First-principles data

Q: What does r2SCAN with HSE06 band edges give for the point defect C_P in Ca₃AlP₃ (Pnma, No. 62) (Wyckoff position 4c at (0.04, 0.25, 0.35), growth conditions giving the defect its lowest formation energy) (remark: further charges may be stable)?
A: The defect formation energy ΔH_D,q (q = +2, E_F = E_V) is 2.83 eV, the defect formation energy ΔH_D,q (q = +1, E_F = E_V) is 3.01 eV, the defect formation energy ΔH_D,q (q = 0, E_F = E_V) is 2.37 eV and the defect formation energy ΔH_D,q (q = -1, E_F = E_V) is 2.63 eV.

Task: estimate the HSE result for the (101̄1) surface of BaMgNiF₆ (P3̄1c, No. 163) (outermost layer F, subsurface Ba, from the bulk band edges).
Answer: IP 7.5 eV

Task: estimate the r2SCAN with HSE06 band edges result for the point defect Se_P in BaAu₂P₄ (Fddd, No. 70) (under the most favorable growth conditions for the defect) (remark: further charges may be stable).
Answer: defect formation energy with E_F halfway between the VBM and CBM 2.05 eV

Task: estimate the r2SCAN+rVV10 with HSE06 band edges result for C on As's site in CuGa3As2Te2 (P-4m2).
Answer: trap level E_t − E_v (0/−) 0.04 eV and trap depth E_c − E_t (0/−) 0.90 eV

Q: What does r2SCAN with HSE06 band edges give for P on S's site in rock-salt CaS (Fm-3m) (in the growth that favours it most)?
A: The defect formation energy ΔH_D,q (q = +3, E_F = E_V) is 0.17 eV, the defect formation energy ΔH_D,q (q = +2, E_F = E_V) is 0.61 eV, the defect formation energy ΔH_D,q (q = +1, E_F = E_V) is 0.73 eV, the defect formation energy ΔH_D,q (q = 0, E_F = E_V) is 1.29 eV and the defect formation energy ΔH_D,q (q = -1, E_F = E_V) is 2.72 eV.

Task: estimate the HSE result for LuH₂Br (R3̄m, No. 166).
Answer: theoretical bandgap in the monolayer limit 2.40 eV

Q: What does r2SCAN+rVV10 give for the (110) surface of B1 LaAs (outermost layer half a plane of LaAs, subsurface LaAs)?
A: The surface energy is 1.1 J m⁻².

Task: estimate the r²SCAN result for the neutral point defect V_O in BaNb₇O₉ (P4/mmm, No. 123) (O-rich growth conditions, 1c site at fractional coordinates (0.5, 0.5, 0)).
Answer: formation energy 5.5 eV